Calculated properties

transition-state theory on optB88-vdW//r²SCAN+rVV10 predicts that the reaction [C2H3O2]* + HfCp2Cl2 → Cl* + [C2H3O2]Hf(C5H5)2Cl (HfCp2Cl2 = dichlorobis(cyclopentadienyl)hafnium) at a full inhibitor layer of acetic acid (bound by AcOH + OH* → C2H3O2* + H2O; 3.4 per nm²), less one molecule per cell, on amorphous SiO2 with 4.1 OH per nm² (1.45 nm² cell, gas at 10 Pa) (remark: not checked against measurements; one patch of a glass that a learned potential made; the slab has a lower form; with estimated vibrations) has a base-10 logarithm of the per-site net rate in s⁻¹ at 150 °C, assuming no competing reactions of -16.5, a base-10 logarithm of the per-site net rate in s⁻¹ at 250 °C, assuming no competing reactions of -13.8 and a base-10 logarithm of the per-site net rate in s⁻¹ at 350 °C, assuming no competing reactions of -11.9. a collision-limit estimate on ωB97M-V//PBE0-D3(BJ) predicts that the gas-phase reaction Mg(mmp)2 → Mg(mmp) + mmp (mmp: 1-methoxy-2-methyl-2-propoxo) (remark: not checked against measurements) has a log10 of the upper limit to the high-pressure-limit rate constant (s⁻¹) at 200 °C of -33.4, a log10 of the upper limit to the high-pressure-limit rate constant (s⁻¹) at 300 °C of -23.8 and a log10 of the upper limit to the high-pressure-limit rate constant (s⁻¹) at 400 °C of -17.1. r2SCAN gives a Zn atom (bonded to 4 O; 2.85 Å from the defect) at interstitial H (charge -1; as H on metal; nearest metals Zn at 1.6 Å, Ga at 1.8 Å, Zn at 2.8 Å, Zn at 2.9 Å and Ga at 2.9 Å) in amorphous 1:3:2 indium-gallium-zinc oxide (remark: not checked against measurements; a learned potential made the glass; usually not the lowest form at this charge; without the cell's charged background, about 0.2 eV higher per unit of positive charge; with the core hole its sign may differ) an initial-state contribution to the Zn 1s binding energy shift from the average over Zn atoms in the defect-free film of -0.07 eV and an initial-state chemical shift of the Zn 1s XPS binding energy from the same atom's defect-free value of 0.18 eV. r²SCAN+rVV10 gives AlN (wurtzite), Sc content 25% of cation sites ((0001) film at +3% biaxial strain, one quasi-random Al36Sc12N48 cell) a (Z*<sub>11</sub> + Z*<sub>22</sub>)/2 of Al, mean, with axis 3 along c of 2.62 e, a mean Z*<sub>zz</sub> of Al (z ∥ c) of 2.81 e, a (Z*<sub>11</sub> + Z*<sub>22</sub>)/2 of Sc, mean, with axis 3 along c of 2.95 e, a mean Z*<sub>zz</sub> of Sc (z ∥ c) of 3.37 e, a (Z*<sub>11</sub> + Z*<sub>22</sub>)/2 of N, mean, with axis 3 along c of -2.70 e and a mean Z*<sub>zz</sub> of N (z ∥ c) of -2.95 e. HISS + transition-state theory with a kT/h prefactor predicts that a single O vacancy in the near-interface region of an amorphous Al<sub>2</sub>O<sub>3</sub>/(-201)-oriented β-Ga<sub>2</sub>O<sub>3</sub> structure (1.1 Å into the β-Ga2O3 from interface 1, total charge +2, reaction: H in the O vacancy + H on a nearby anion → the vacancy + H2) (remark: one path at one site in one model; not checked against measurements) has a decadic logarithm of the ZPVE-corrected rate constant of the reverse reaction in s⁻¹ at 125 °C of 9.7 and a decadic logarithm of the ZPVE-corrected rate constant of the reverse reaction in s⁻¹ at 400 °C of 11.2. optB88-vdW//rev-vdW-DF2 predicts that the β-Mo<sub>2</sub>N(001) surface reaction Mo(NH)Cl<sub>3</sub>(ad) + H(ad) → Mo(NH)Cl<sub>2</sub>(ad) + HCl(ad) (Mo/N termination) (remark: this method puts whole depositions too far uphill; the program warned about an electronic state) has a ΔE of reaction with adsorbates at infinite separation of 2.14 eV. rev-vdW-DF2 gives the reaction Ti(N(CH3)2)* + H* → Ti* + HN(CH3)2* on Si-terminated TiSi(210) (axes b < c < a) (remark: the saddle is only one stage's, and another may be higher; DFT didn't follow the whole path) a r(Ti···N) of the scissile bond in the transition structure of 2.38 Å, a d(N–H) at the transition state for the incipient bond of 1.40 Å, an absolute value of the transition-state imaginary frequency, frozen slab of 1025 1/cm, a transition-state net Bader charge of the adsorbate of 0.47 e and a change in forward activation energy on including zero-point energy of 0.01 eV. r²SCAN+rVV10 gives layered hexagonal ZnO with buckling suppressed by constraint (clamped to the wurtzite phase's (0001) plane at -3% biaxial strain) (remark: not checked against measurements) a ΔE vs. wurtzite film of 469.0 meV per formula unit.